{"compound": "germanium (Ge)", "system": "substitutional Al impurity complexed with a substitutional P impurity, at the measured lattice, charge 0, C3v symmetry, atom: the defect's Al, with 1 P and 3 Ge as neighbours", "method": "r2SCAN", "Einstein frequency along the stiffest axis (all other atoms fixed) [1/cm]": 334, "ν̃_E (intermediate-stiffness axis, all other atoms fixed) [1/cm]": 334, "Einstein wavenumber along the softest principal axis (all other atoms fixed) [1/cm]": 313}